Calculated properties

r2SCAN on r2SCAN+rVV10 geometries run on (-111)-oriented monoclinic HfO2 after surface hydroxylation (2.3 × 10¹⁴ terminal and 2.3 × 10¹⁴ bridging OH groups/cm²), surface O atom (bonded to 3 Hf, and to O of the adsorbate; 1.3 Å below the adsorbate-free surface's top heavy atom) beside adsorbed atomic O, coverage 0.76 per nm² (remark: less sure, as electrons probably drifted into a level that the hole pulls down) finished: Bader charge on O in the core-hole state, including the charge of the hole = -0.46 e
r2SCAN run on alpha-Al2O3 in R-3c, Pt on Al's site, charge -3 finished: Bader effective charge of an individual O atom at a distance of 2.8 Å from the defect center = -1.69 e, average net Bader charge of 2 oxygen atoms at a distance of 2.9 Å from the defect centre = -1.67 e, average net Bader charge of 2 oxygen atoms at a distance of 3.0 Å from the defect centre = -1.67 e, Bader effective charge of an individual Al atom at a distance of 3.0 Å from the defect center = 2.50 e, Bader effective charge of an individual Al atom at a distance of 3.4 Å from the defect center = 2.52 e, Bader effective charge of an individual O atom at a distance of 4.2 Å from the defect center = -1.65 e
r2SCAN on r2SCAN+rVV10 geometries run on (101)-oriented α-cristobalite SiO2 with a single-silanol surface concentration of 4.9 × 10¹⁴ cm⁻², O atom (in C6H14O3V; bonded to C and V; one of 2 alike) of the adsorbed product of the step O-H* + VO(OiPr)3 → O-VO(OiPr)2* + iPrOH, coverage 0.61 per nm² (remark: the product may have lower forms) finished: Bader charge on O in the ground state = -1.03 e, Bader charge on O in the core-hole state, including the charge of the hole = -0.65 e, screening electrons gained by the adsorbate with the core hole (Bader count, which overstates charge transfer) = 0.18, spread of initial-state O 1s binding-energy shifts over like sites (maximum minus minimum) = 0.18 eV